Ag2MgSiS4 (I-42m) was studied in MACE-MPA-0+D3(BJ) (machine-learned potential), where its shear modulus (Hill average) equals 12.37 GPa, its Young's modulus (Hill average) equals 34.85 GPa, its elastic constant C11 equals 74.29 GPa, its elastic constant C12 equals 58.74 GPa, its elastic constant C13 equals 57.23 GPa and its elastic constant C33 equals 74.98 GPa. Within MACE-MPA-0 (machine-learned potential), Pb4MgSe5 (C2/m) is found to have a shear modulus (Hill average) of 21.87 GPa, a Young's modulus (Hill average) of 56.19 GPa, a Poisson's ratio (Hill average) of 0.285, a longitudinal speed of sound in a polycrystal of 3.154 km/s, a transverse speed of sound in a polycrystal of 1.730 km/s and an elastic Debye temperature of 188.3 K.